DFT results

| crystal | space group | system | method | remark | result |
|---|---|---|---|---|---|
| ZnEt2 adsorbate on clean NiO(100) | - | molecularly adsorbed at 0.73 per nm² | rev-vdW-DF2//r2SCAN+rVV10 | not checked against measurements; no Hubbard U | adsorption energy (negative if bound) -1.04 eV |
| pseudomorphic Al0.25Ga0.75N on GaN(0001) | - | Ga atom (bonded to 3 N at 1.94 Å; 2.0 Å from the defect's centre; 6.1 Å into the Al0.25Ga0.75N from the interface at the N face (000-1) of GaN) at an N vacancy (charge +1; 6.1 Å into the Al0.25Ga0.75N from the interface at the Ga face (0001) of GaN) in a stack | PBEsol ΔSCF on HSE06 geometries | atoms' shifts narrowly missed their lab check; one small model of the interface; the alloy is an ordered stand-in | core-level Ga 2p binding-energy shift (relative to the same atom without the defect) 0.47 eV; initial-state part of the Ga 2p shift (relative to the same atom without the defect) 0.88 eV; final-state (screening) part of the Ga 2p shift (relative to the same atom without the defect) -0.41 eV |
| Al2SbAs | P-4m2 | P on Al's site, an ordered alloy, in the growth that favours it most, with chemical potentials relative to the elements of -0.98 eV for P and -0.48 eV for Al | r2SCAN+rVV10 with HSE06 band edges | the defect may not keep this charge in a larger cell; not checked against measurements | formation energy with Fermi level at valence band top (charge -1) 4.65 eV |
| AlSb | F-43m | Ag on Al's site, with the pure elements as reservoirs | rev-vdW-DF2 with HSE06 band edges | not checked against measurements | formation energy with Fermi level in mid gap 1.62 eV; most stable charge with Fermi level in mid gap -2 e |
| a-InGaZnO₄ (low density, 4.75 g/cc) | - | O atom (bonded to 1 In, 1 Ga and 2 Zn; 2.54 Å from the defect) at an O vacancy (charge +2; the missing O was bonded to 1 In, 1 Ga and 2 Zn; nearest metals Zn at 1.9 Å, Ga at 2.2 Å, In at 2.6 Å, Zn at 2.7 Å and Zn at 3.0 Å) | HSE06 on r2SCAN geometries | such values missed their lab check; a learned potential made the glass; includes a lasting rearrangement of the glass; the sign means little, as η is near 1 | quadrupole coupling C_Q of ¹⁷O -1.11 MHz |
| gas-phase reaction B(SiH3)3 → B(SiH3)2 + SiH3 | - | - | a collision-limit estimate on ωB97M(2)//PBE0-D3(BJ) | not checked against measurements | log10 of an upper bound on the high-pressure rate constant in s⁻¹ (200 °C) -19.1; log10 of an upper bound on the high-pressure rate constant in s⁻¹ (300 °C) -12.5; log10 of an upper bound on the high-pressure rate constant in s⁻¹ (400 °C) -7.9 |
| 4H-silicon carbide | - | Cl-vacancy pair (ClC–VSi), hk pair with h on the C sublattice and k on the Si sublattice, net magnetic moment 2 μB when the charge is +1 and 1 μB when it is 0 | DD-r2SCAN | the spin is unsure | mass-weighted displacement ΔQ between the charge states (+1/0) 0.81 amu^½ Å; largest displacement of an atom between the charge states (+1/0) 0.07 Å |
| Al(CH₃CH(CH₂)CH₃)3F* ⟶ Al(CH₃CH(CH₂)CH₃)2F* + CH₃CH(CH₂)CH₃* over Al-terminated D023-ZrAl₃(110) | - | - | rev-vdW-DF2 | - | Al-C distance in the transition state (breaking bond) 2.27 Å; magnitude of the transition state's imaginary frequency (rigid slab) 370 cm-1; net Bader charge on the adsorbate in the transition state -1.01 e; zero-point correction to the forward barrier -0.03 eV |